Calculated properties

Task: estimate the PBE result for TiTaSi2 in No. 166.
Answer: formation energy -0.27 eV/atom